Computed values

BeGa2Te4 in I-4, +2% biaxial strain in the (001) plane; r2SCAN; volume: 29.6 Å³/atom
Na$_{4}$MgSi$_{2}$Se$_{6}$ in C2, no. 5, under uniaxial strain of -1% in the [100] direction; HSE06; lattice constant a: 7.582 Å; lattice constant b: 11.88 Å; lattice constant c: 7.083 Å; density: 3.509 g/cm³; mean distance to the nearest neighbour: 2.521 Å; shortest distance from Si to its first shell of neighbours: 2.266 Å [measured: unstrained Na4MgSi2Se6 (monoclinic, C2): density = 3.506 g/cm³ (from X-ray cell)]
CuMo8 in I4/mmm, on the lattice of TiMo8; LDA; density of states within about 0.2 eV of the Fermi level: 0.810 states/eV per atom
SrCd$_{2}$Br$_{6}$ in C2/m, no. 12; SevenNet-l3i5+D3(BJ) (machine-learned potential) (remark: without LO-TO splitting); highest zone-center phonon: 180 cm-1
BeZn2Se2Te in P3m1, +0.75% biaxial strain in the (10-10) plane; GLLB-SC; electron effective mass: 0.14 m_e
TiTa$_{15}$ in Pm$\bar{3}$m, no. 221; r2SCAN; density of states within about 0.4 eV of the Fermi level: 1.313 states/eV per atom
Na2GaH5 in P4/mmm; r2SCAN0; calculated smallest direct gap: 2.646 eV
NiCu$_{2}$Al$_{4}$ in Cmmm, no. 65; MACE-MPA-0 (machine-learned potential) (remark: without LO-TO splitting); highest zone-center phonon: 348 cm-1
TiMn$_{2}$Ga in P4/mmm, no. 123; TM (remark: doubtful: it includes the strain energy of another functional's geometry); formation energy: -0.35 eV/atom
TaPt$_{3}$S$_{3}$Se$_{5}$ in P3m1, no. 156; r2SCAN+D3(BJ); formation energy: -0.57 eV/atom
YGaCl$_{6}$ in Fm$\bar{3}$m, no. 225; HSE06+BSE; binding energy of the lowest direct exciton: 0.992 eV; refractive index at 589 nm with excitons: 1.940
Ni$_{2}$GaSnAl in P2$_{1}$/m, no. 11; PBEsol; volume: 14.8 Å³/atom
La$_{4}$PdAg$_{3}$ in Pmm2, no. 25, -0.75% equibiaxial strain in (001); SevenNet-l3i5 (machine-learned potential); energy relative to the unstrained cell: 0.423 meV/atom; mean in-plane stress, positive in tension: -0.326 GPa
HfSn$_{2}$S$_{6}$ in P$\bar{3}$1m, no. 162; r2SCAN+rVV10; calculated smallest direct gap: 1.181 eV
CuHgInTe3 in Cm; r2SCAN; bulk modulus: 45 GPa
AgNi$_{2}$IO$_{6}$ in R3, no. 146, +1% equibiaxial strain in (0001); HSE06 (remark: not the ground state); largest spin moment on one atom: 1.778 μB; energy relative to the unstrained cell: 1.924 meV/atom; mean in-plane stress, positive in tension: 2.640 GPa
Ba$_{3}$CaO$_{4}$ in Cmmm, no. 65; LDA; volume: 18.3 Å³/atom
NiTa2Se6 in C2/m; rVV10; calculated band gap: 0.00 eV
HgN$_{3}$ (mercurous azide) in P2$_{1}$/c, no. 14, P = 1 GPa; rev-vdW-DF2; electron effective mass: 1.50 m_e
D022-type trinickel aluminide; PBEsol; bulk modulus: 202 GPa [measured: Ni3Al (L1_2, Pm-3m): bulk modulus = 179.3 GPa]
Ru$_{2}$AgNiAl$_{4}$ in P4mm, no. 99; r2SCAN; density of states within about 0.2 eV of the Fermi level: 0.439 states/eV per atom; shear modulus (Hill average): 85.94 GPa; Young's modulus (Hill average): 219.0 GPa; elastic constant C11: 284.1 GPa; elastic constant C12: 107.0 GPa; elastic constant C13: 121.4 GPa
Pt$_{4}$Se$_{7}$Te in P3m1, no. 156; N12 (remark: doubtful: it includes the strain energy of another functional's geometry); formation energy: -0.33 eV/atom
NbMo$_{3}$S$_{2}$Se$_{6}$ in P$\bar{6}$m2, no. 187; rev-vdW-DF2; volume: 20.2 Å³/atom
Hf2Ti2IrCu in P4/mmm; r2SCAN; formation energy: -0.43 eV/atom